Relaxed structures from a DFT study of an As vacancy near the interface of Al2O3 on cation-terminated In0.5Ga0.5As(001)

They can include metastable forms and reference structures, such as a clean host or a free molecule. Learned potentials proposed many of the starting structures, and made any amorphous part.

A periodic cell (Al116As95Ga56H4In56O196, charge +2, net moment 1 μB), relaxed in HSE06:
523
Lattice="11.849 11.7451 0 -11.849 11.7451 0 0.4268 0.5867 31.418" pbc="T T T"
In -5.334 5.636 0.021
In -5.333 17.384 0.025
Ga -2.763 3.133 0.086
O -3.984 10.578 0.133
O 7.869 10.579 0.125
In -11.355 11.848 0.064
In 0.5 11.85 0.075
Ga -2.761 14.88 0.085
Ga 2.665 3.314 0.233
Ga 2.673 15.06 0.235
In -0.424 6.607 0.276
In -0.424 18.355 0.27
In -5.706 11.795 0.466
In 6.145 11.794 0.46
Ga -8.924 9.163 0.836
Ga 2.929 9.162 0.845
Ga -2.88 9.265 0.843
Ga 8.971 9.266 0.834
As 4.4 4.742 1.52
As 4.402 16.489 1.523
As -1.585 4.71 1.658
As -4.193 13.545 1.66
As 7.656 13.542 1.66
As -1.583 16.457 1.656
As -4.309 7.451 1.757
As 1.557 7.464 1.825
As -10.15 13.406 1.823
As 1.703 13.411 1.829
As -4.304 19.198 1.755
As 1.557 19.211 1.82
As -1.294 10.769 1.876
As 10.558 10.767 1.871
As -7.413 10.62 2.011
As 4.44 10.622 2.013
In 0.061 3.213 3.102
In -5.909 15.008 3.069
In 0.061 14.963 3.105
In 5.942 15.008 3.07
Ga 3.119 6.081 3.19
Ga -2.814 12.104 3.225
Ga 9.038 12.101 3.22
Ga 3.117 17.831 3.19
Ga -2.945 6.067 3.253
In -5.837 8.956 3.276
In 6.017 8.957 3.275
In 0.096 9.112 3.302
Ga -2.942 17.814 3.252
In 0.097 20.857 3.3
Ga -8.827 12.088 3.398
Ga 3.026 12.09 3.4
As 1.702 4.62 4.626
As -4.202 10.529 4.626
As 7.655 10.525 4.622
As 1.699 16.376 4.628
As -1.517 1.836 4.707
As -4.311 4.615 4.695
As -7.496 7.595 4.736
As -1.529 7.576 4.678
As 4.359 7.592 4.731
As -7.368 13.545 4.716
As 4.484 13.546 4.719
As -1.52 13.586 4.709
As -4.311 16.361 4.692
As -1.527 19.321 4.676
As -10.151 10.535 4.791
As 1.699 10.535 4.79
In 0.058 0.306 6.145
In 0.118 6.117 6.097
Ga -2.875 9.072 6.134
Ga 8.98 9.071 6.136
In -5.797 11.988 6.12
In 6.063 11.987 6.113
In 0.058 12.055 6.141
In 0.117 17.873 6.108
Ga -2.905 3.216 6.185
Ga 3.054 3.212 6.158
In -5.855 6.13 6.154
In 5.999 6.131 6.154
Ga -8.806 9.078 6.236
Ga 3.051 9.076 6.226
Ga -2.908 14.967 6.189
Ga 3.053 14.966 6.153
As 1.687 1.74 7.627
As -1.497 4.685 7.61
As 4.409 4.674 7.638
As -4.254 7.617 7.613
As 1.672 7.58 7.638
As 7.6 7.614 7.614
As 10.333 10.55 7.612
As -7.407 10.563 7.641
As -1.521 10.554 7.607
As 4.454 10.557 7.628
As -4.244 13.458 7.646
As 1.68 13.498 7.618
As 7.614 13.454 7.644
As -1.502 16.437 7.616
As 4.404 16.421 7.637
As 1.661 19.34 7.654
In 0.076 3.197 9.082
Ga -2.869 6.149 9.057
Ga 3.052 6.13 9.092
In -5.842 9.072 9.1
In 0.064 9.072 9.056
In 6.02 9.075 9.098
Ga -8.801 12.016 9.093
Ga -2.868 12 9.104
Ga 3.068 12.036 9.057
Ga 8.986 11.994 9.106
In -5.843 14.946 9.086
In 6.007 14.941 9.075
In 0.076 14.955 9.089
Ga -2.86 17.908 9.074
Ga 3.042 17.874 9.094
In 0.06 20.833 9.093
As -4.228 4.678 10.529
As 1.669 10.563 10.494
As -4.224 16.423 10.544
As 1.666 4.684 10.56
As -1.502 7.594 10.553
As 4.435 7.571 10.571
As -4.234 10.525 10.577
As 7.611 10.532 10.579
As -10.196 10.566 10.567
As -7.434 13.489 10.574
As -1.503 13.473 10.579
As 4.412 13.492 10.56
As 10.365 13.461 10.583
As 1.658 16.437 10.565
As -1.508 19.348 10.582
As 4.422 19.32 10.563
Ga 3.032 9.091 11.911
Ga 3.005 3.2 11.993
In 0.062 6.114 12.039
Ga -2.882 9.024 12.014
Ga 8.963 9.052 12.036
In -5.794 12.045 12.015
In 0.126 12.014 12.023
In 6.044 12.052 12.011
Ga -2.855 14.979 12.022
Ga 3.033 14.972 11.994
Ga 8.984 14.958 11.99
In 6.04 17.863 12.032
Ga 2.997 20.775 11.958
In 0.103 0.286 12.111
In 6.081 6.147 12.052
In 0.094 17.899 12.069
As -7.443 10.493 13.337
As -1.487 10.485 13.442
As 4.4 10.511 13.365
As -1.472 4.613 13.534
As 4.444 4.605 13.499
As -4.189 7.544 13.549
As 1.629 7.687 13.476
As 10.315 10.506 13.508
As -4.231 13.555 13.505
As 1.661 13.554 13.487
As 7.613 13.562 13.486
As -1.479 16.402 13.544
As 4.412 16.409 13.481
As 1.683 1.847 13.577
As -4.2 19.332 13.593
As 1.661 19.393 13.556
Ga 3.341 6.425 14.624
In -5.882 9.069 14.831
Ga -8.781 11.943 14.763
Ga 3.084 12.021 14.766
Ga -2.77 12.059 14.829
In 5.995 9.155 14.898
Ga 8.962 12.041 14.886
Ga 3.045 17.861 14.935
Ga -2.889 5.966 15.017
In 5.95 14.94 14.993
In -0.009 9.054 15.051
In -5.831 14.959 15.083
In 0.108 14.988 15.081
Ga -2.799 17.836 15.067
In -0.048 20.747 15.053
In 0.128 3.321 15.209
As -4.225 10.611 16.144
As -10.288 10.723 16.244
As 1.606 10.712 16.252
As 7.44 10.776 16.332
As -7.184 13.046 16.316
As 4.512 13.224 16.347
As 4.51 7.545 16.436
As 4.489 19.319 16.379
As -1.449 13.354 16.476
As 10.327 13.388 16.479
As 7.595 16.294 16.549
As 1.768 16.456 16.503
As -1.478 7.412 16.596
As -4.149 16.297 16.555
As -1.454 19.203 16.692
Ga 2.85 9.008 17.418
Ga 2.88 20.805 17.397
Ga 8.756 9.121 17.512
Ga -3.061 9.063 17.552
Ga 3.079 14.661 17.649
In -5.46 6.476 17.817
In -5.377 18.16 17.849
In 0.313 0.538 18.009
In 0.413 12.269 18.038
Ga -2.917 14.577 18.023
Ga 8.843 14.584 18.025
In -5.394 11.957 18.066
O 1.491 7.947 18.205
Ga -8.423 13.722 18.191
O 1.525 19.755 18.157
In 6.084 12.152 18.306
In 0.497 17.942 18.317
O -4.497 8.207 18.426
O 7.364 8.175 18.395
In 0.11 6.389 18.478
O 1.615 2.144 18.553
O 1.625 13.882 18.6
O -3.936 13.236 18.935
O 7.841 13.252 18.941
H -2.232 3.752 19.022
O -7.408 15.013 19.027
O 4.348 15.08 18.958
H -2.152 15.462 19.041
O -9.001 10.017 19.074
O 2.842 9.985 19.089
O -3.099 10.203 19.11
O 8.765 10.165 19.131
O 3.441 6.001 19.517
O 3.387 17.764 19.517
Al 1.374 9.01 19.609
O -6.076 10.456 19.622
O 4.341 12.448 19.601
O -7.834 12.573 19.616
Al 1.375 20.737 19.593
O 0.708 4.722 19.671
O 5.747 10.265 19.68
Al 4.617 4.801 19.815
Al 7.237 9.306 19.774
Al -4.633 9.361 19.788
O 0.733 16.381 19.771
Al 4.593 16.583 19.806
O -5.737 17.542 19.816
O 6.077 17.594 19.796
O -0.336 9.332 19.853
O 11.653 11.805 19.942
O -0.31 21.117 19.858
Al 1.175 3.044 20.019
O -0.176 11.765 19.953
Al -1.643 10.667 20.145
Al 10.211 10.662 20.148
Al 4.061 10.789 20.149
Al -7.841 10.869 20.118
Al 1.176 14.719 20.088
O -0.162 6.953 20.522
O -0.041 18.719 20.461
Al 4.396 13.99 20.595
Al -7.422 14.031 20.711
O -0.339 2.568 20.796
Al -3.812 13.216 20.772
Al 8.03 13.235 20.766
O -0.358 14.253 20.823
O -5.545 13.926 20.931
O 6.291 13.957 20.911
O 2.295 20.066 20.938
Al 3.133 6.804 20.983
O 2.252 8.29 20.955
Al 3.113 18.553 21.001
O 2.605 3.011 21.076
O -2.247 12.241 21.121
O 9.6 12.265 21.119
O 2.628 14.684 21.099
O 7.221 8.207 21.197
O -4.686 8.264 21.206
Al 0.462 5.513 21.256
Al 0.47 17.274 21.254
Al -0.809 20.101 21.343
Al -5.641 6.726 21.369
Al 6.229 6.707 21.378
Al -0.852 8.378 21.386
O -2.272 9.547 21.394
O -7.057 15.766 21.433
O 4.78 15.774 21.388
O -2.231 21.291 21.409
O -3.255 14.841 21.505
O 8.587 14.861 21.496
Al 11.458 12.639 21.636
Al -0.395 12.606 21.652
O -8.632 10.627 21.772
O 3.2 10.609 21.782
Al -1.536 3.301 21.938
O -4.463 11.912 21.936
O 7.377 11.938 21.927
Al -5.089 15.427 21.942
Al 6.723 15.444 21.923
O 2.12 5.671 21.962
O 4.575 6.931 21.985
Al -1.523 15.035 21.952
O 2.135 17.409 21.991
O 4.565 18.676 21.985
O -0.881 4.924 22.244
O -7.497 12.899 22.194
O 4.335 12.916 22.175
O -0.873 16.663 22.238
O -10.556 12.698 22.377
O 1.281 12.672 22.392
Al 3.088 15.837 22.447
O -4.887 17.182 22.376
O 6.948 17.201 22.36
Al 3.066 4.122 22.459
O -1.953 7.421 22.497
Al -3.359 8.572 22.511
O 0.358 9.057 22.536
Al 2.176 9.242 22.469
O -1.917 19.146 22.468
Al -3.32 20.304 22.497
O 0.381 20.796 22.526
Al 2.195 20.995 22.453
Al 6.015 12.833 22.624
Al -5.814 12.809 22.653
Al -2.831 11.498 22.825
Al 9.019 11.504 22.807
Al -8.963 12.079 22.847
Al 2.896 12.092 22.829
O -0.953 11.429 23.011
O 10.908 11.444 22.998
O -0.805 2.309 23.215
O -0.807 14.055 23.246
O -5.286 14.424 23.377
O 6.55 14.44 23.363
Al -1.562 6.055 23.512
Al -1.544 17.792 23.503
O 1.62 3.773 23.616
O 2.909 8.106 23.63
O 1.633 15.496 23.614
O 2.917 19.858 23.623
O 4.166 4.779 23.713
O -3.265 9.97 23.675
O 8.587 9.971 23.66
O 4.182 16.507 23.7
Al 1.08 2.076 23.787
Al 3.84 6.582 23.828
O -4.234 7.704 23.839
O 7.638 7.697 23.832
Al -0.006 10.237 23.829
Al 1.081 13.806 23.8
Al 3.833 18.314 23.817
Al -0.003 21.981 23.801
O 8.88 12.919 23.948
O -2.968 12.912 23.962
O 1.849 22.108 24.032
Al -4.577 6.006 24.058
O 1.829 10.338 24.055
Al -4.546 17.746 24.06
O -2.892 5.198 24.248
O -2.871 16.936 24.253
O -0.076 6.378 24.441
O -5.624 12.195 24.401
O 6.213 12.208 24.385
O -9.02 13.048 24.36
O 2.826 13.028 24.362
O -0.063 18.112 24.437
Al -4.47 13.515 24.624
Al 7.373 13.523 24.6
Al 1.201 5.132 24.745
O 5.319 6.829 24.739
Al 1.212 16.862 24.731
O 5.316 18.569 24.728
Al -1.508 13.441 24.925
Al 10.339 13.443 24.907
Al -3.644 8.949 25.108
Al 2.433 8.986 25.093
Al 8.209 8.954 25.093
Al 2.441 20.745 25.079
O 0.268 1.477 25.225
O -0.796 9.572 25.244
O 0.269 13.204 25.238
Al 5.057 16.388 25.246
O -5.026 16.535 25.249
O 6.813 16.53 25.247
O 2.658 17.699 25.245
O -0.783 21.318 25.225
O 2.648 5.966 25.257
Al -6.785 16.408 25.25
O -5.46 9.556 25.408
O 6.39 9.558 25.399
O -2.335 19.323 25.543
O -2.347 7.576 25.55
Al -3.294 4.155 25.715
Al -0.42 7.787 25.712
Al -3.284 15.9 25.725
Al -0.41 19.53 25.698
O -1.581 3.38 25.774
O -1.577 15.12 25.79
Al -6.419 8.168 25.899
Al 5.431 8.176 25.905
Al -5.734 11.23 25.889
Al 6.116 11.237 25.87
Al -8.128 13.225 25.893
Al 3.719 13.212 25.892
O -7.202 14.788 25.97
O 4.642 14.776 25.97
O -3.975 14.277 26.07
O 7.87 14.273 26.054
O 1.274 8.329 26.208
O 3.758 8.77 26.207
O 1.283 20.079 26.191
O 3.762 20.522 26.197
O 1.055 4.326 26.318
O -2.072 12.261 26.296
O 9.781 12.261 26.279
O 1.064 16.063 26.311
O -7.239 11.831 26.55
O 4.611 11.821 26.547
O -3.222 9.713 26.694
O 8.631 9.713 26.682
Al -1.534 10.521 26.708
Al 10.321 10.521 26.689
Al 0.762 1.072 26.835
Al 0.765 12.807 26.848
O 4.552 5.376 26.902
O 4.552 17.111 26.897
Al 2.642 5.124 27.025
Al 2.646 16.863 27.02
O -0.676 18.331 27.048
Al -2.439 18.414 27.05
O 0.277 22.941 27.05
Al -0.411 3.684 27.095
O -0.686 6.584 27.055
Al -2.451 6.665 27.056
O -5.243 7.474 27.078
O 6.604 7.482 27.084
O 0.272 11.19 27.066
O -9.432 13.249 27.124
O 2.419 13.241 27.127
Al -0.397 15.425 27.1
O -4.87 12.072 27.229
O 6.98 12.069 27.217
O -3.109 5.059 27.254
O -3.104 16.811 27.259
Al -3.358 13.05 27.395
Al 8.491 13.045 27.377
Al 2.631 8.11 27.593
Al 2.632 19.858 27.578
Al -6.977 15.431 27.739
Al 4.872 15.423 27.738
O -0.277 2.085 27.867
O -0.272 13.827 27.878
O 1.944 6.473 27.984
Al -4.186 8.848 28.034
Al 7.667 8.852 28.026
O 1.949 18.218 27.971
Al 5.623 6.349 28.126
Al 5.624 18.086 28.119
O 3.123 3.829 28.207
O -0.997 9.466 28.214
O 3.124 15.569 28.209
O -0.991 21.214 28.2
Al 0.285 6.22 28.45
O 4.197 7.579 28.393
O -5.755 9.707 28.439
O 6.096 9.713 28.44
Al -6.409 12.146 28.367
Al 5.442 12.135 28.36
Al 0.292 17.966 28.444
O 4.198 19.321 28.378
O -2.96 7.478 28.467
O -6.919 13.866 28.478
O 4.932 13.857 28.477
O -3.069 14.441 28.54
O 8.791 14.436 28.526
O -5.571 16.383 28.473
O 6.279 16.375 28.47
O -2.953 19.228 28.458
Al 0.398 10.421 28.616
Al 0.4 22.174 28.601
O -0.081 4.51 28.689
O 1.994 9.541 28.677
Al -3.831 15.992 28.726
Al 8.018 15.982 28.721
O -0.067 16.256 28.688
O 1.996 21.291 28.663
O 9.261 12.082 28.836
Al -8.751 13.72 28.759
Al 3.103 13.713 28.761
O -2.587 12.085 28.851
O -8.111 11.923 29.145
O 3.74 11.917 29.145
Al -1.228 13.14 29.247
Al 10.611 13.146 29.234
Al -6.632 8.569 29.416
Al 5.223 8.575 29.422
Al -1.825 20.236 29.447
Al -1.832 8.486 29.458
O -3.376 9.523 29.507
O 8.477 9.526 29.498
O -5.661 7.112 29.749
O -0.382 7.201 29.682
Al -8.794 10.487 29.746
O -0.054 11.77 29.727
O -0.375 18.949 29.675
O -0.057 23.521 29.713
O 6.196 7.119 29.753
Al 3.056 10.486 29.754
Al -3.762 11.172 29.787
Al 8.088 11.174 29.779
O -5.317 12.041 29.843
O 6.535 12.043 29.837
O 1.734 2.143 29.916
O 1.738 13.883 29.919
Al 0.646 3.543 30.023
Al 0.655 15.287 30.024
O -3.535 4.755 30.444
O -3.533 16.508 30.448
O -0.953 2.685 30.56
O -7.651 9.384 30.566
O 4.203 9.386 30.574
O -0.947 14.432 30.563
H -7.706 15.008 30.683
H 4.15 15.004 30.688
O 1.493 4.649 31.076
O 1.501 16.393 31.077
O -1.396 8.793 31.188
O -9.687 10.779 31.23
O 2.166 10.779 31.239
O -1.394 20.54 31.179
